| formula | space group | case | method | remark | lowest stable charge [e] |
|---|---|---|---|---|---|
| MgZnO2 | Pmc21 | interstitial F, an ordered alloy | DFT-HSE06 | a lower state may be missing; this method missed its lab check | -1 |
| Si2CN4 | Aea2 | S on N's site, on the 8b site with 1 C neighbours at a mean 1.21 Å | DD-RSH-CAM | a charge may not be stable; the carriers may be the host's own; this method missed its lab check | -3 |
| GaAl7N8 | Cm | Ir on Ga's site, an ordered alloy | DFT-HSE06 | a charge may not be stable | -3 |
| ordered Ga0.875Al0.125As | #216 | Al-site Pd, atomically ordered alloy | DD-RSH-CAM | a lower state may be missing | -2 |
| rhombohedral YOF | #166 | Pd interstitial defect | DFT-HSE06 | a further charge may be stable; a lower state may be missing; this method missed its lab check | -2 |
| bromellite (BeO) | - | Fe interstitial defect | r2SCAN with HSE06 band edges | a lower state may be missing; a charge may not be stable; a further charge may be stable | -4 |
| ordered Sc0.125Al0.875N | #8 | Al-site Nb, chemically ordered alloy, 2a site, 4 N neighbors, mean bond length 1.91 Å | r2SCAN with HSE06 band edges | a charge may not be stable | -2 |
| ordered In0.75Al0.25As | #215 | Al-site Pt, atomically ordered alloy | r2SCAN+rVV10 with HSE06 band edges | - | -1 |
| Al7BN8 | #8 | Al-site Ta, alloy with ordered site occupancy, 4b crystallographic site with 4 adjacent nitrogen atoms, 1.90 Å away on average | r2SCAN with HSE06 band edges | a charge may not be stable; the carriers may be the host's own | -2 |